DFT results

r2SCAN predicts that a-InGaZnO4 with interstitial O (at a site where it rests at charge 0 as a peroxide ion, with O bonded to Ga at 1.96 Å, Zn at 2.07 Å, In at 2.38 Å, and O bonded to Ga at 2.05 Å, Ga at 2.12 Å, In at 2.38 Å, Fermi level at the conduction band minimum, against ½O2) (remark: a learned potential made the glass; not checked against measurements, and a related check on crystals missed; one site in one model) has a formation energy of the defect in the 0 charge state of 0.54 eV.
optB88-vdW//rev-vdW-DF2 predicts that MoBr2 adsorbed on Mo/N-terminated β-Mo2N(001) (remark: the same calculation in rev-vdW-DF2 missed its lab check) has a formation energy, ΔE_form, using solid Mo, HBr gas and H2 gas as references of -3.06 eV.
optB88-vdW//rev-vdW-DF2 predicts that Rh(cyclo[C(CH2)CHCHCHCH]) adsorbed on Rh(111) (remark: the same calculation in rev-vdW-DF2 missed its lab check) has a formation energy, ΔE_form, using solid Rh, CH4 gas and H2 gas as references of 5.75 eV.
rev-vdW-DF2 predicts that the MoO(OH)Cl2/Mo(110) adsorption system (remark: this method missed its lab check) has a formation energy relative to Mo(s), HCl(g), H2O(g) and H2(g) of -5.16 eV.
RPBE//rev-vdW-DF2 gives EtCp adsorbed on Ru(10-15) (remark: the same calculation in rev-vdW-DF2 missed its lab check) a formation energy relative to CH4(g) and H2(g) of 6.82 eV.
r2SCAN predicts that interstitial fluorine in amorphous indium zinc oxide (In:Zn = 1:5) (site where it relaxes to a fluoride ion in the -1 charge state, d(F–Zn) = 1.99, 2.15, 2.15 Å, E_F = E_C, μ_F = ½E(F2)) (remark: a learned potential made the glass; not checked against measurements; one site in one model) has a formation energy of the defect in the -1 charge state of -2.71 eV.
HSE06 gives interstitial O in amorphous In-Ga oxide (In:Ga = 1:2) (at a site where it rests at charge 0 as a peroxide ion, with O bonded to Ga at 2.00 Å, In at 2.27 Å, and O bonded to Ga at 1.91 Å, Ga at 2.02 Å, Fermi level at the conduction band minimum, against ½O2) (remark: a learned potential made the glass; not checked against measurements, and a related check on crystals missed; one site in one model) a formation energy of the defect in the 0 charge state of 1.32 eV and a formation energy of the defect in the -2 charge state of -1.06 eV.
RPBE//rev-vdW-DF2 predicts that cyclo-CCCH2CH2CH(O)CCHCH2 adsorbed on Ir(211) (remark: the same calculation in rev-vdW-DF2 missed its lab check) has a ΔE_form with H2O, CH4 and H2 gases as the energy reference of 10.40 eV.
HSE06 predicts that an interstitially incorporated H2 molecule in amorphous-phase Ga2O3 (E_F at the conduction band minimum, H2 gas reservoir, average for sites adjoining voids) (remark: a learned potential made the glass; not checked against measurements) has a defect formation energy (DFE) for q = 0, H2 in molecular form of 0.22 eV.
r²SCAN+rVV10//rev-vdW-DF2 predicts that the Ti(NH3)Cl2 adsorbate on the N/Ti-terminated TiN(100) facet (remark: the same calculation in rev-vdW-DF2 missed its lab check) has a formation energy relative to Ti(s), HCl(g), NH3(g) and H2(g) of -5.14 eV.
rev-vdW-DF2 gives CH3CH2CH on the Si/Ti-terminated C54 TiSi2(131) surface (a < b < c setting) (remark: this method missed its lab check) a formation energy relative to CH4(g) and H2(g) of 1.27 eV.
HISS predicts that F on O's site in amorphous In-Ga-Zn oxide (In:Ga:Zn = 1:2:1) (mean over sites, Fermi level at the conduction band minimum, against ½F2 and ½O2) (remark: a learned potential made the glass; not checked against measurements; some of its traps are shallow in r2SCAN, and may ionise in a larger cell) has a formation energy of the defect in the -1 charge state of 0.11 eV.
r²SCAN+rVV10//rev-vdW-DF2 predicts that CH3NCH(ads) on the mixed Sc–Si termination of ScSi(010) (unit cell edges c < a < b) (remark: the same calculation in rev-vdW-DF2 missed its lab check) has a ΔE_form with CH4, NH3 and H2 gases as the energy reference of 2.12 eV.
optB88-vdW//rev-vdW-DF2 predicts that cyclo[CH(Si)CHCHCHCH] adsorbed on Co/Si-terminated CoSi(100) (remark: the same calculation in rev-vdW-DF2 missed its lab check) has a ΔE_form with SiH4, CH4 and H2 gases as the energy reference of 4.67 eV.
RPBE//rev-vdW-DF2 gives CH3NH adsorbed on Si-terminated tetragonal MoSi2(112) (remark: the same calculation in rev-vdW-DF2 missed its lab check) a ΔE_form with CH4, NH3 and H2 gases as the energy reference of 0.41 eV.
HSE06 (relaxed in HSE06) gives Cl_O in amorphous In-Ga-Zn-O (In:Ga:Zn = 2:1:1) (averaged across sites, E_F at the CBM, relative to half the Cl2 and half the O2 energies) (remark: a learned potential made the glass; not checked against measurements; some of its traps are shallow in r2SCAN, and may ionise in a larger cell) a formation energy of the defect in the -1 charge state of 2.89 eV.